Computed values

formula	space group	system	functional	remark	result	expt.
Ni4GeB	P21/m	-	DFT (r2SCAN)	-	incompressibility 203 GPa	-
Lu2Mo4O15	P2_1/c, #14	copper interstitial defect	r2SCAN, against HSE06's band edges	-	donor ionisation energy (EC − ED) 0.30 eV; deepest defect transition level, from the nearer of the VBM and CBM 1.95 eV	-
Nb7Ru6B8(12-31) surface	P6/m, #175	-	DFT (r2SCAN)	-	WF 4.51 eV	-
Ti3AlO(010) surface	Cmcm, #63	-	DFT (r2SCAN)	-	WF 3.59 eV	-
rhombohedral Bi	R-3m	(01-15) surface	DFT (r2SCAN)	-	surface formation energy 0.30 J/m^2	Bi (phase not stated): mean surface energy 0.55 J/m² (523 K, approximate value)
Re4As6Se3(01-15) surface	R3m, #160	-	r2SCAN+rVV10	-	surface formation energy 1.31 J/m^2	-
Ca2TiO4(111) surface	Pbam, #55	-	DFT (r2SCAN)	-	ionisation energy 4.79 eV	-
TaNbW2B4	Pmm2	-	DFT (r2SCAN)	-	volume 10.8 A^3/atom	-
Hg2Cd2ZnTe5	I-4m2, #119	-	hybrid DFT (HSE06)	-	calculated direct gap Eg^dir 0.81 eV; calculated band gap with SOC 0.52 eV; crystallographic density Dx 6.48 g/cm³; energy relative to competing phases 9 meV per atom	-
orthorhombic silver indium sulfide(210) surface	-	-	r2SCAN+rVV10	perhaps lowered by a distortion	surface formation energy 0.58 J/m^2	-
Sc7InCr8Te8O48	P-1, #2	-	r2SCAN+U	-	enthalpy of formation -2.26 eV/atom	-
Heusler Ni2TiSn	-	-	DFT-PBEsol	-	average energy of a set of vacancies 0.61 eV	-
Mg2ZrIn3	Cmmm, #65	-	DFT (r2SCAN)	-	incompressibility 69 GPa	-
Pd9GaSn2	I4mm, #107	sulfur interstitial defect	DFT (r2SCAN)	with the framework broken	S binding energy (one added atom) -1.33 eV	-
Mg2CdZn2S5	I-4m2, #119	-	DFT (r2SCAN)	-	volume 21.9 A^3/atom	-
YIn17Al6O36	P1, #1	-	DFT (r2SCAN)	-	enthalpy of formation -2.28 eV/atom	-